Calculated properties

compound; case; theory; remark; result
F_O defect in a-In-Ga-Zn-O with a cation ratio of In:Ga:Zn = 1:1:2; at an O site originally bonded to Ga at 1.84 Å, Ga at 1.88 Å, Zn at 1.97 Å; HSE06 (relaxed in HSE06); "a learned potential made the glass; not checked against measurements; one site in one model; includes a lasting rearrangement of the glass"; "O vacancy filling energy relative to ½F2 (q = 0 empty, q = +1 filled, E_F at the CBM, negative if exothermic) -4.61 eV; O vacancy filling energy relative to ½F2 (q = +2 empty, q = +1 filled, E_F at the CBM, negative if exothermic) -3.90 eV"
substitutional chlorine impurity (Cl_O) in an amorphous oxide of In and Zn in the atomic ratio 1:5; at an O site originally bonded to Zn at 1.96 Å, Zn at 1.99 Å, Zn at 2.01 Å, Zn at 2.09 Å; HISS; "a learned potential made the glass; not checked against measurements; one site in one model"; "O vacancy filling energy relative to ½Cl2 (q = 0 empty, q = +1 filled, E_F at the CBM, negative if exothermic) -1.94 eV; O vacancy filling energy relative to ½Cl2 (q = +2 empty, q = +1 filled, E_F at the CBM, negative if exothermic) -1.91 eV"
low-density amorphous InGaZnO4 (5.24 g/cm³) with one O atom replaced by F; at an O site originally bonded to Ga at 1.82 Å, Ga at 1.89 Å, Zn at 2.03 Å; DD-PBE0; "a learned potential made the glass; not checked against measurements; one site in one model"; "O vacancy filling energy relative to ½F2 (q = 0 empty, q = +1 filled, E_F at the CBM, negative if exothermic) -4.53 eV; O vacancy filling energy relative to ½F2 (q = +2 empty, q = +1 filled, E_F at the CBM, negative if exothermic) -4.96 eV"
substitutional fluorine impurity (F_O) in an amorphous oxide of In and Zn in the atomic ratio 2:1; mean over 4 sites with 4 In around the replaced O; HSE06; "a learned potential made the glass; not checked against measurements"; O vacancy filling energy relative to ½F2 (q = +2 empty, q = +1 filled, E_F at the CBM, negative if exothermic) -3.82 eV
F_O defect in a-In-Ga-Zn-O with a cation ratio of In:Ga:Zn = 1:2:1; at an O site originally bonded to Ga at 1.82 Å, Ga at 1.85 Å, Ga at 2.09 Å; HSE06; "a learned potential made the glass; not checked against measurements; one site in one model"; "O vacancy filling energy relative to ½F2 (q = 0 empty, q = +1 filled, E_F at the CBM, negative if exothermic) -3.82 eV; O vacancy filling energy relative to ½F2 (q = +2 empty, q = +1 filled, E_F at the CBM, negative if exothermic) -4.98 eV"
Cl on O's site in amorphous Ga-Zn oxide (Ga:Zn = 1:1); at an O site originally bonded to Ga at 1.84 Å, Ga at 1.86 Å, Zn at 1.94 Å; HISS; "a learned potential made the glass; not checked against measurements; one site in one model"; "O vacancy filling energy relative to ½Cl2 (q = 0 empty, q = +1 filled, E_F at the CBM, negative if exothermic) -0.91 eV; O vacancy filling energy relative to ½Cl2 (q = +2 empty, q = +1 filled, E_F at the CBM, negative if exothermic) -2.68 eV"
Cl_O defect in a-In-Ga-Zn-O with a cation ratio of In:Ga:Zn = 2:1:1; mean over sites; r2SCAN; "a learned potential made the glass; not checked against measurements"; "O vacancy filling energy relative to ½Cl2 (q = 0 empty, q = +1 filled, E_F at the CBM, negative if exothermic) -2.07 eV; O vacancy filling energy relative to ½Cl2 (q = +2 empty, q = +1 filled, E_F at the CBM, negative if exothermic) -1.77 eV"
Cl on O's site in amorphous In-Ga oxide (In:Ga = 1:2); at an O site originally bonded to Ga at 1.83 Å, In at 2.06 Å, In at 2.15 Å; HISS; "a learned potential made the glass; not checked against measurements; one site in one model"; "O vacancy filling energy relative to ½Cl2 (q = 0 empty, q = +1 filled, E_F at the CBM, negative if exothermic) -0.93 eV; O vacancy filling energy relative to ½Cl2 (q = +2 empty, q = +1 filled, E_F at the CBM, negative if exothermic) -1.91 eV"
F_O defect in a-In-Ga-Zn-O with a cation ratio of In:Ga:Zn = 4:1:1; at an O site originally bonded to Ga at 2.00 Å, Zn at 2.07 Å, In at 2.27 Å, In at 2.30 Å; HSE06; "a learned potential made the glass; not checked against measurements; one site in one model"; O vacancy filling energy relative to ½F2 (q = +2 empty, q = +1 filled, E_F at the CBM, negative if exothermic) -3.77 eV
substitutional chlorine impurity (Cl_O) in an amorphous oxide of In and Zn in the atomic ratio 1:1; at an O site originally bonded to In at 2.10 Å, In at 2.14 Å, In at 2.17 Å, In at 2.18 Å; HISS; "a learned potential made the glass; not checked against measurements; one site in one model"; "O vacancy filling energy relative to ½Cl2 (q = 0 empty, q = +1 filled, E_F at the CBM, negative if exothermic) -1.81 eV; O vacancy filling energy relative to ½Cl2 (q = +2 empty, q = +1 filled, E_F at the CBM, negative if exothermic) -1.54 eV"
substitutional fluorine impurity (F_O) in an amorphous oxide of In and Zn in the atomic ratio 1:3; at an O site originally bonded to Zn at 1.98 Å, Zn at 2.03 Å, Zn at 2.04 Å, In at 2.06 Å; DD-PBE0; "a learned potential made the glass; not checked against measurements; one site in one model"; "O vacancy filling energy relative to ½F2 (q = 0 empty, q = +1 filled, E_F at the CBM, negative if exothermic) -4.31 eV; O vacancy filling energy relative to ½F2 (q = +2 empty, q = +1 filled, E_F at the CBM, negative if exothermic) -4.28 eV"
O-site N dopant in a-In2O3; at an O site originally bonded to In at 2.10 Å, In at 2.18 Å, In at 2.21 Å, In at 2.22 Å; HSE06 (relaxed in HSE06); "a learned potential made the glass; not checked against measurements, and a related check on crystals missed; one site in one model"; O vacancy filling energy relative to ½N2 (q = +2 empty, q = -1 filled, E_F at the CBM, negative if exothermic) 2.45 eV
Cl on O's site in amorphous In-Ga-Zn oxide (In:Ga:Zn = 1:4:1); at an O site originally bonded to Ga at 1.83 Å, Ga at 1.92 Å, Ga at 2.15 Å; DD-PBE0; "a learned potential made the glass; not checked against measurements; one site in one model"; "O vacancy filling energy relative to ½Cl2 (q = 0 empty, q = +1 filled, E_F at the CBM, negative if exothermic) -1.15 eV; O vacancy filling energy relative to ½Cl2 (q = +2 empty, q = +1 filled, E_F at the CBM, negative if exothermic) -2.42 eV"
N_O defect in a-In-Ga-Zn-O with a cation ratio of In:Ga:Zn = 1:3:2; at an O site originally bonded to Ga at 1.82 Å, Ga at 1.88 Å, Zn at 1.94 Å; DD-PBE0; "a learned potential made the glass; not checked against measurements, and a related check on crystals missed; one site in one model"; "O vacancy filling energy relative to ½N2 (q = 0 empty, q = -1 filled, E_F at the CBM, negative if exothermic) -0.41 eV; O vacancy filling energy relative to ½N2 (q = +2 empty, q = -1 filled, E_F at the CBM, negative if exothermic) -2.74 eV"
F_O defect in a-In-Ga-Zn-O with a cation ratio of In:Ga:Zn = 2:1:2; at an O site originally bonded to Ga at 1.94 Å, Zn at 1.98 Å, Zn at 1.99 Å, In at 2.22 Å; HSE06; "a learned potential made the glass; not checked against measurements; one site in one model"; "O vacancy filling energy relative to ½F2 (q = 0 empty, q = +1 filled, E_F at the CBM, negative if exothermic) -4.90 eV; O vacancy filling energy relative to ½F2 (q = +2 empty, q = +1 filled, E_F at the CBM, negative if exothermic) -5.05 eV"
N on O's site in amorphous In-Ga oxide (In:Ga = 1:1); at an O site originally bonded to Ga at 1.84 Å, Ga at 1.84 Å, In at 2.18 Å; HISS; "a learned potential made the glass; not checked against measurements, and a related check on crystals missed; one site in one model"; "O vacancy filling energy relative to ½N2 (q = 0 empty, q = -1 filled, E_F at the CBM, negative if exothermic) -0.55 eV; O vacancy filling energy relative to ½N2 (q = +2 empty, q = -1 filled, E_F at the CBM, negative if exothermic) -0.62 eV"
F on O's site in amorphous Ga-Zn oxide (Ga:Zn = 1:2); at an O site originally bonded to Zn at 1.96 Å, Zn at 1.97 Å, Zn at 1.99 Å, Zn at 2.00 Å; HSE06 (relaxed in HSE06); "a learned potential made the glass; not checked against measurements; one site in one model"; "O vacancy filling energy relative to ½F2 (q = 0 empty, q = +1 filled, E_F at the CBM, negative if exothermic) -4.05 eV; O vacancy filling energy relative to ½F2 (q = +2 empty, q = +1 filled, E_F at the CBM, negative if exothermic) -4.98 eV"
substitutional chlorine impurity (Cl_O) in an amorphous oxide of In and Ga in the atomic ratio 1:5; at an O site originally bonded to Ga at 1.87 Å, Ga at 1.91 Å, Ga at 1.92 Å; HISS; "a learned potential made the glass; not checked against measurements; one site in one model"; "O vacancy filling energy relative to ½Cl2 (q = 0 empty, q = +1 filled, E_F at the CBM, negative if exothermic) -1.34 eV; O vacancy filling energy relative to ½Cl2 (q = +2 empty, q = +1 filled, E_F at the CBM, negative if exothermic) -1.68 eV"
substitutional fluorine impurity (F_O) in an amorphous oxide of In and Zn in the atomic ratio 5:1; at an O site originally bonded to Zn at 1.93 Å, In at 2.10 Å, In at 2.14 Å; HSE06 (relaxed in HSE06); "a learned potential made the glass; not checked against measurements; one site in one model"; "O vacancy filling energy relative to ½F2 (q = 0 empty, q = +1 filled, E_F at the CBM, negative if exothermic) -5.34 eV; O vacancy filling energy relative to ½F2 (q = +2 empty, q = +1 filled, E_F at the CBM, negative if exothermic) -3.92 eV"
substitutional chlorine impurity (Cl_O) in an amorphous oxide of Ga and Zn in the atomic ratio 1:5; at an O site originally bonded to Zn at 1.96 Å, Zn at 2.00 Å, Zn at 2.02 Å, Zn at 2.03 Å; HSE06 (relaxed in HSE06); "a learned potential made the glass; not checked against measurements; one site in one model"; "O vacancy filling energy relative to ½Cl2 (q = 0 empty, q = +1 filled, E_F at the CBM, negative if exothermic) -2.03 eV; O vacancy filling energy relative to ½Cl2 (q = +2 empty, q = +1 filled, E_F at the CBM, negative if exothermic) -3.28 eV"
F on O's site in amorphous In-Ga-Zn oxide (In:Ga:Zn = 3:2:1); at an O site originally bonded to Ga at 1.85 Å, Ga at 1.88 Å, In at 2.20 Å; r2SCAN; "a learned potential made the glass; not checked against measurements; one site in one model"; "O vacancy filling energy relative to ½F2 (q = 0 empty, q = +1 filled, E_F at the CBM, negative if exothermic) -5.04 eV; O vacancy filling energy relative to ½F2 (q = +2 empty, q = +1 filled, E_F at the CBM, negative if exothermic) -3.91 eV"
Cl_O defect in a-In-Ga-Zn-O with a cation ratio of In:Ga:Zn = 4:2:3; at an O site originally bonded to Ga at 1.89 Å, Ga at 1.92 Å, In at 2.29 Å, In at 2.30 Å; HSE06 (relaxed in HSE06); "a learned potential made the glass; not checked against measurements; one site in one model"; "O vacancy filling energy relative to ½Cl2 (q = 0 empty, q = +1 filled, E_F at the CBM, negative if exothermic) -1.60 eV; O vacancy filling energy relative to ½Cl2 (q = +2 empty, q = +1 filled, E_F at the CBM, negative if exothermic) -0.74 eV"
substitutional chlorine impurity (Cl_O) in an amorphous oxide of Ga and Zn in the atomic ratio 2:1; at an O site originally bonded to Ga at 1.84 Å, Ga at 1.88 Å, Zn at 1.96 Å; HSE06; "a learned potential made the glass; not checked against measurements; one site in one model"; "O vacancy filling energy relative to ½Cl2 (q = 0 empty, q = +1 filled, E_F at the CBM, negative if exothermic) -1.46 eV; O vacancy filling energy relative to ½Cl2 (q = +2 empty, q = +1 filled, E_F at the CBM, negative if exothermic) -2.63 eV"
N_O defect in a-In-Ga-Zn-O with a cation ratio of In:Ga:Zn = 5:1:3; at an O site originally bonded to Zn at 2.06 Å, In at 2.09 Å, In at 2.12 Å, In at 2.46 Å; r2SCAN; "a learned potential made the glass; not checked against measurements, and a related check on crystals missed; one site in one model"; O vacancy filling energy relative to ½N2 (q = 0 empty, q = -1 filled, E_F at the CBM, negative if exothermic) 1.11 eV